DFT-r2SCAN predicts that Ta₈Nb₃W₂(12̄2) (space group P1̄, triclinic) has a work function of 4.77 eV.

DFT-r2SCAN gives Mn3Fe2Ge3 (space group P63/mcm) a bulk modulus of 113 GPa.